DFT results

Within our DFT code (PBE, 216 sites), the singly negative NV centre with back-site germanium in zinc-blende SiC subjected to a lattice strain of (−1.4, +0.6, −1) percent is found to have a zero-field splitting D of 1029 MHz, a rhombic splitting E of 51.6 MHz, a contact coupling a of ¹³C at C1 of 69.4 MHz and a dipolar coupling b of ¹³C at C1 of 22.6 MHz.
Within VASP (PBE), the NV⁻ center in diamond under (+2, −2, 0)% strain is found to have a zero-field splitting D of 2944 MHz, a contact coupling a of ¹³C at C1 of 86.1 MHz and a dipolar coupling b of ¹³C at C1 of 26.9 MHz.